Calculated properties

[r²SCAN] Ba₂Pt₃O₈(111) slab (space group C2/m), O termination above PtO: E_vac − EF = 4.63 eV
[r²SCAN] Sr₆In₂N(100) slab (space group Fm3̄m), Sr₄N termination above Sr: E_vac − EF = 2.51 eV
[r²SCAN] Nb₂VSe₄(401̄) slab (space group C2/m), Se termination above Nb, Se and Nb: E_vac − EF = 4.87 eV
[r²SCAN] AlB2-type MgB2 (space group P6/mmm), (10-10) surface, ending in B over B: E_vac − EF = 4.67 eV
[r²SCAN] Ca₄Ir₈As₇(001) slab (space group P2₁/m), Ca termination above Ir: E_vac − EF = 3.15 eV
[r²SCAN] Y₃Au₂In(100) slab (space group P4/mmm), Au₂In termination above 3 Y: E_vac − EF = 4.37 eV
[r²SCAN] CaPt2Al2 (space group I4/mmm), (103) surface, ending in Al over Pt: E_vac − EF = 3.90 eV
[r²SCAN] Heusler ScPd₂Sn(100) slab, ScSn termination above 2 Pd: E_vac − EF = 3.69 eV
[r²SCAN] W4O10(PO4) (space group P212121), (010) surface, ending in WO5 (out of W3O9) over W2O10P2: E_vac − EF = 7.44 eV
[r²SCAN] ScRhZn₄(110) slab (space group F4̄3m), ScRhZn₂ termination above 2 Zn: E_vac − EF = 3.96 eV
[r²SCAN] ScZr5N4 (space group C2/m), (001) surface, ending in Zr over Zr and N: E_vac − EF = 3.60 eV
[r²SCAN] AlB2-type BaGa₂(101̄0) slab (space group P6/mmm), half a plane of Ba termination above Ga: E_vac − EF = 2.12 eV
[r²SCAN] YNiB₄(110) slab (space group I4/mmm), Ni termination above B: E_vac − EF = 4.57 eV
[r²SCAN] Th₂Ag(110) slab (space group I4/mcm), half a plane of Th termination above 2 Th: E_vac − EF = 3.12 eV
[r²SCAN] YCo2Si (space group Cmcm), (010) surface, ending in Si over 2 Co: E_vac − EF = 4.84 eV
[r²SCAN] HfZr₂FeCu₂Al₃(011) slab (space group Amm2), Hf termination above Cu: E_vac − EF = 3.59 eV
[r²SCAN] CaNiPt(011) slab (space group Imma), Ca termination above Ni₂Pt: E_vac − EF = 2.15 eV
[r²SCAN] Y₂Fe₂Si₂C(001) slab (space group C2/m), YSi termination above Fe: E_vac − EF = 3.13 eV
[r²SCAN] epsilon-Ag3Sn (space group Pmmn), (001) surface, ending in 2 Ag over AgSn: E_vac − EF = 4.30 eV
[r²SCAN] ScAg₂(001) slab (space group I4/mmm), Ag termination above Sc: E_vac − EF = 4.44 eV
[r²SCAN] L12 hafnium trialuminide(100) slab, HfAl termination above 2 Al: E_vac − EF = 4.11 eV
[r²SCAN] ScZr₃N(110) slab (space group Pm3̄m), 2 Zr termination above ScZrN: E_vac − EF = 3.25 eV
[r²SCAN] Ta₁₁Ru(011) slab (space group Immm), Ta termination above Ta, Ta, Ta, Ta and Ta: E_vac − EF = 3.77 eV
[r²SCAN] Heusler Ni₂NbAl(111) slab, Al termination above Ni: E_vac − EF = 4.17 eV